Calculated properties

Crystal & Theory & Remark & Stretched Ru-O bond length in the TS geometry (bond breaking) [Å] & ν$_{imag}$ of the transition state (magnitude, slab frozen) [cm⁻¹] & net adsorbate charge at the transition state from Bader analysis [e] & E$_{ZPE}$(TS) − E$_{ZPE}$(IS) [eV] \\
\hline
Ru(CO)* → Ru* + CO* on the Ru(10$\bar{1}$5) surface & rev-vdW-DF2 & an earlier saddle may be higher & 2.94 & 40 & -0.43 & -0.01 \\